Simulation summary

A Cl atom (bonded to Hf of the surface; accepting an H bond from N, accepting an H bond from O) of reacted SiMe3Cl (split into C3H9Si (on N) and Cl (on Hf)) on aminated m-HfO2(001) with 3.8 bridging NH2/nm² and 3.8 bridging OH/nm² (at a coverage of 0.95/nm²) was studied in HSE06 ΔSCF on r²SCAN+rVV10 geometries (remark: not checked against measurements; the surface is metastable, as it has a lower form; other products may be lower), where its core-level Cl 2p3/2 binding-energy shift (relative to Cl bonded to Si in gaseous SiMe3Cl) equals -3.20 eV.
Within ωB97M-V/SMD//B3LYP-D4, the aqueous cleavage of the Hf-O bond of Hf(OH)3-OSi(OH)3 (a cluster model of a silicate of Hf) by F⁻ (3 further explicit waters, etchant at 1 mol/L, a path on which the metal first binds the new group) (remark: this method missed its lab check; includes the metal's uptake of water; the metal may hold too few waters; forms with a further bridge, which can be much lower, were left out) is found to have an electronic energy of the reactant complex relative to the separated reactants of -120.0 kJ/mol, an electronic energy of the first transition state relative to the separated reactants (Hf-F forms) of -102.6 kJ/mol, an electronic energy of the first intermediate relative to the separated reactants (with the bond whole and a new group other than water on the metal) of -174.5 kJ/mol, an electronic energy of the second transition state relative to the separated reactants (2 H transfers) of -115.4 kJ/mol, an electronic energy of the second intermediate relative to the separated reactants (with the bond whole and a new group other than water on the metal) of -136.8 kJ/mol and an electronic energy of the third transition state relative to the separated reactants (Hf-O breaks) of -116.2 kJ/mol.
a pair of neutral Li and Re atoms in vacuum (lowest-energy state found, separate α and β spatial orbitals) was studied in scalar-relativistic ωB97M-V (remark: unlike r2SCAN's), where its net number of unpaired spins (0.3 Å apart) equals 2, its net number of unpaired spins (0.35 Å apart) equals 2, its net number of unpaired spins (0.4 Å apart) equals 2, its net number of unpaired spins (0.45 Å apart) equals 2, its net number of unpaired spins (0.7 Å apart) equals 2 and its net number of unpaired spins (0.8 Å apart) equals 2.
an unsupported 6-cation-layer ZrO2 (001) slab cleaved from the tetragonal P42/nmc phase (HCl adsorbed on both surfaces at 1 per 26 Å² each, indexed to lattice parameters 3.6, 3.6 and 5.2 Å) was studied in one-shot HSE06 on r²SCAN+rVV10 orbitals and geometries (remark: not checked against measurements), where its energy of the crystal that it was cut from relative to the bulk monoclinic (P21/c) phase equals 96.6 meV per cation.
Within r2SCAN, H_i in a-In-Ga-Zn-O (In:Ga:Zn = 1:3:6) (154-atom supercell, sample 4) (remark: a learned potential made the glass; not checked against measurements; the RPA puts such levels lower in energy; the trap may ionise in a larger cell) is found to have a transition level below conduction band (+1/-1, between each charge's most stable site) of -0.13 eV.
Ge-substituted rutile TiO2 (1 Ge_Ti per 8-f.u. cell) ((110) film at +2% biaxial strain, space group Cm, the ideal rutile cell's axes a ≤ b) was studied in LDA (remark: not checked against measurements; for one orientation of the dopants), where its lattice constant a equals 4.555 Å, its lattice constant b equals 4.555 Å, its lattice constant c equals 2.974 Å, its volume per formula unit equals 30.84 Å³ and its largest deviation of a cell angle from 90° equals 1.6 degrees.
Within r2SCAN, Si on Ge's site next to a vacancy of Ge in rutile GeO2 (space group P42/mnm) (in its lowest form at each charge) (remark: the supercell may bias an open shell's anisotropy; not checked against measurements) is found to have a slope of the formation energy with tensile biaxial strain in the (001) plane (charge -3, Fermi level at the valence band top) of -168 meV/%, a slope of the formation energy with tensile strain under uniaxial stress along [100] (charge -3, Fermi level at the valence band top, minimum over orientations) of -54 meV/% and a slope of the formation energy with tensile strain under uniaxial stress along [100] (charge -3, Fermi level at the valence band top, maximum over orientations) of -35 meV/%.
Within HSE06 on r²SCAN geometries, an O atom (bonded to 2 In and 2 Zn; 3.45 Å from the defect) at interstitial H (charge +1; as a hydroxyl; nearest metals In at 2.6 Å, Zn at 2.6 Å, In at 2.7 Å, In at 2.8 Å and Ga at 3.2 Å) in amorphous In-Ga-Zn oxide (In:Ga:Zn = 4:1:1) (remark: such values missed their lab check; a learned potential made the glass) is found to have a quadrupole coupling C_Q of ¹⁷O of 2.09 MHz.
the aqueous reaction H2O + SiH2(SiH3)2 → SiH2(OH)(SiH3) + SiH4 (undissociated molecules at 1 mol/L in pure water, no explicit solvent) was studied in DLPNO-CCSD(T)/CBS//B3LYP-D4 plus ωB97M-V/SMD solvation (remark: checked against only a few measurements), where its Gibbs energy of reaction at 25 °C equals -66.5 kJ/mol.
Within HSE06 on r²SCAN geometries, a Zn atom (bonded to 4 O; 2.85 Å from the defect) at interstitial H (charge +1; as a hydroxyl; nearest metals Zn at 2.5 Å, Zn at 2.6 Å, In at 2.7 Å, Zn at 2.9 Å and Zn at 3.0 Å) in amorphous InGaZnO4 (cooled at 3 K/ps) (remark: such values missed their lab check; a learned potential made the glass) is found to have a quadrupole coupling C_Q of ⁶⁷Zn of 27.9 MHz.
Within ωB97X-D3(BJ), gaseous MgMe(OH)⁺ (doublet, cation of: hydroxo(methyl)magnesium) is found to have a Mg-C distance of 2.340 Å, a Mg-O distance of 1.714 Å and a C-Mg-O angle of 177 degrees.
the reaction Ti(C6H6)* → Ti(cyclo[CCHCHCHCHCH])* + H* on Al-terminated γ-TiAl(110) was studied in RPBE//rev-vdW-DF2 (remark: this method puts whole depositions too far uphill; may include the slab's own magnetism), where its reaction energy (each species adsorbed separately) equals 0.55 eV.
Within r²SCAN ΔSCF on r²SCAN+rVV10 geometries, a C atom (in C3H9Si; bonded to 3 H and Si, and to Al of the surface) of reacted SiMe3Cl (split into C3H9Si (on Al and N) and Cl (on Al)) on clean AlN(10-10) slab (at a coverage of 1.08/nm²) (remark: its lab check passed, but had no case like this; other products may be lower) is found to have a core-level C 1s binding energy (from the vacuum level of the adsorbate-free surface, calibrated to one measured line) of 289.75 eV.
an O vacancy with added H near the interface of orthorhombic Hf0.5Zr0.5O2(100) on amorphous SiO2 (offset 0.3 Å from interface no. 1 toward the interior of the orthorhombic Hf0.5Zr0.5O2) was studied in HISS (remark: one site in one model; the passivant doesn't stay bonded at the defect; includes a wider rearrangement of the stack; its depth differs with its charge; not checked against measurements), where its binding energy (positive if bound) relative to a free H atom (Fermi level at the VBM of orthorhombic Hf0.5Zr0.5O2) equals 6.65 eV and its binding energy (positive if bound) relative to a free H atom (Fermi level at mid-gap of orthorhombic Hf0.5Zr0.5O2) equals 3.43 eV.
polar orthorhombic ZrO2 (space group 29) with cation-site Mg at 3.12% and compensating O vacancies on 1.56% of the O sublattice ((001) film, equibiaxial strain +3%, one SQS realization, cell contents Zr31MgO63) was studied in r²SCAN+rVV10 (remark: not checked against measurements), where its calculated band gap (counting any defect levels) equals 3.98 eV.
Within r²SCAN + SOC + Boltzmann transport with a constant relaxation time, NaAuIn2 (space group No. 63) (structure optimized with r2SCAN, axes chosen so that b > c > a) (remark: the same calculation in r2SCAN missed its lab check on Hall coefficients for a constant mean free path; the mean Hall coefficient's sign depends on the scattering that is assumed) is found to have an ordinary weak-field Hall coefficient at 295 K (negative if electron-like) (field along a) of -2.11 ×10⁻¹⁰ m³/C, an ordinary weak-field Hall coefficient at 295 K (negative if electron-like) (field along b) of 0.329 ×10⁻¹⁰ m³/C, an ordinary weak-field Hall coefficient at 295 K (negative if electron-like) (field along c) of 1.69 ×10⁻¹⁰ m³/C and an ordinary weak-field Hall coefficient at 295 K (negative if electron-like) (averaged over directions) of -0.028 ×10⁻¹⁰ m³/C.